Crystal & Symmetry & Case & Functional & Shortest H-Cu distance [Å] \\
\hline
Cu & Fm-3m & Zn-H pair (Zn on Cu's site and interstitial H), 108-site supercell, 3.99 Å apart, sharing 1 host neighbour, H beside 6 Cu & r2SCAN meta-GGA & 1.82 \\